crystal & case & functional & remark & result \\
\hline
Mo(OH)Cl$_{4}$(ads) → MoOCl$_{4}$(ads) + H(ads) on Si-terminated Mo$_{5}$Si$_{3}$(110) & - & rev-vdW-DF2 & - & transition-state O–H bond length for the bond being broken 1.38 Å; magnitude of the imaginary vibrational wavenumber at the saddle point, slab kept rigid 1360 cm-1; q$_{ads}$(TS), net Bader charge -2.17 e; ZPE(TS) − ZPE(reactant state) -0.17 eV \\
step CH$_{3}$OH* + Cl* → CH$_{3}$O* + HCl* on Mo(110) with a preadsorbed Cl coverage of 8.9 nm⁻² & 1.12 nm² surface supercell & rev-vdW-DF2 & the saddle has no imaginary mode on a rigid slab & transition-state O–H bond length for the bond being broken 1.11 Å; TS H···Cl distance (bond formation) 1.66 Å; q$_{ads}$(TS), net Bader charge -0.66 e; ZPE(TS) − ZPE(reactant state) -0.03 eV \\